First-principles data

orthorhombic SnCdO3
functional: DFT (r2SCAN)
formation energy from the elements: -1.64 eV/atom

V2Co3 intermetallic (space group P21/m)
functional: hybrid DFT (HSE06)
volume: 11.1 Å³/atom

Mo3TaSe7Cl (space group Amm2), near pair
functional: DFT (r2SCAN)
DOS within ~0.4 eV of EF: 0.426 states/eV per atom

vanadium tantalum niobium carbide VTa4NbC6 (space group P3m1), neutral vacant Nb site (Va_Nb), 48 atoms per supercell, pure elements as reference
functional: r²SCAN+SOC
remark: doubtful: it includes the strain energy of another functional's geometry
E_form: 4.11 eV

gadolinium vanadium manganese oxide GdV4Mn3O12 (space group Im-3)
functional: hybrid DFT (HSE06)
DOS within ~0.4 eV of EF: 0.000 states/eV per atom
largest on-site spin moment: 7.022 μB

manganese germanide Mn2Ge (space group P63/mmc), (10-10) slab, 3.6 Å thick
functional: r²SCAN+SOC
remark: doubtful: it includes the strain energy of another functional's geometry
surface energy σ: 1.20 J m-2

cesium silver telluride CsAg3Te2 (space group C2/m)
functional: hybrid DFT (HSE06)
Voigt–Reuss–Hill shear modulus: 4.77 GPa
polycrystalline Young's modulus (Hill): 12.06 GPa
Poisson's ratio (Voigt–Reuss–Hill average): 0.264
longitudinal acoustic velocity (polycrystalline average): 1.766 km s⁻¹
transverse wave speed cT in a polycrystalline solid: 1.000 km s⁻¹
Debye temperature from elastic constants: 95.77 K

BiSrO2Cl (space group P21/m)
functional: MACE-MPA-0 (machine-learned potential)
K0: 37 GPa

FeMn3B2C2 (space group Pm)
functional: DFT-PBEsol
DOS within ~0.4 eV of EF: 0.677 states/eV per atom
spin polarization near EF: -21.19 %
Voigt–Reuss–Hill shear modulus: 145.6 GPa
polycrystalline Young's modulus (Hill): 380.7 GPa
highest zone-center phonon frequency of the computed cell: 765.4 cm⁻¹
largest on-site spin moment: 1.522 μB

SrScPd2Al intermetallic (space group I-4m2)
functional: HSE12s+SOC
calculated band gap: 0.00 eV

nickel silicide Ni5Si (space group P-62m), (10-10) slab, 3.7 Å thick
functional: DFT (r2SCAN)
mean nearest-neighbor separation: 2.332 angstrom
film thickness (nucleus to nucleus): 2.303 angstrom
shortest nearest-neighbor distance: 2.293 angstrom

BaMgSnAs2 (space group Cmc21), (100) surface, 4.5 Å film
functional: DFT (r2SCAN)
remark: doubtful: it includes the strain energy of another functional's geometry
surface energy σ: 0.46 J m-2